thallium vanadium selenide Tl3VSe4 [I-43m]; r2SCAN, without spin-orbit coupling, over all directions; effective mass of electrons 2.14 mₑ